the gas-phase ion-pair formation e⁻ + MoCl2Br2 → MoClBr2⁺ + Cl⁻ + e⁻
functional: PBE0-D3(BJ)//ωB97X-D3(BJ)
remark: not checked against measurements
thermodynamic threshold (T = 0 K): 8.68 eV

gas-phase dissociative electron attachment e⁻ + ZrCp2 → ZrCp + Cp⁻
functional: r²SCAN-D4//ωB97X-D3(BJ)
remark: not checked against measurements; a ground state's spin is unsure
thermodynamic threshold (T = 0 K): 2.92 eV